V2Re7 (P-3m1)
functional: TM
formation energy: -0.04 eV atom⁻¹

MnAl2 (P4/mmm)
functional: DFT (PBEsol)
formation energy: -0.18 eV atom⁻¹

V<sub>3</sub>Co<sub>2</sub>Pt (P4/mmm)
functional: MS-PBEl
formation energy: -0.32 eV atom⁻¹

C<sub>4</sub>H<sub>12</sub>F<sub>2</sub>CuN<sub>20</sub> (P4nc)
functional: SevenNet-l3i5+D3(BJ) (machine-learned potential)
formation energy: -0.19 eV atom⁻¹